{"compound": "reaction Ru(EtCp)2* + O* → Ru(cyclo[C(CHCH3)CHCHCHCH])(EtCp)* + OH* on Ru(0001)", "method": "harmonic transition-state theory on rev-vdW-DF2", "remark": "this method missed its lab check on barriers; no saddle, and the path may rise further", "log10 of the forward rate coefficient in s⁻¹ per surface site at 200 °C, for unit coverages of the reactants": -1.3, "log10 of the forward rate coefficient in s⁻¹ per surface site at 300 °C, for unit coverages of the reactants": 1.2, "log10 of the forward rate coefficient in s⁻¹ per surface site at 400 °C, for unit coverages of the reactants": 3.0, "log10(k_rev/s⁻¹) at 300 °C, per site at unit coverages": -10.5}